Calculated properties

clean (1-102) facet of α-phase Al2O3, ordered monolayer of the carboxylic acid C5H10O2 (R-COOH → RCOO* + H*, R = butyl, H* on a surface anion), 2.74 molecules per nm², 2 per cell; optB88-vdW on rev-vdW-DF2 geometries (remark: this kind of calculation missed its lab check; such changes were mostly too negative); coating-induced vacuum level shift without band bending -1.05 eV